DFT results

CrTiO4 (space group P2/c)
functional: DFT-PBE
atomic volume: 10 Å3/atom

RbKSn2 (space group C2/c)
functional: DFT-r2SCAN
atomic volume: 42 Å3/atom

Na2Ba2ZrO5 (space group P4/mmm)
functional: DFT-r2SCAN
atomic volume: 16 Å3/atom

SrBiCrTcO6 (space group R3)
functional: r2SCAN+U
atomic volume: 12 Å3/atom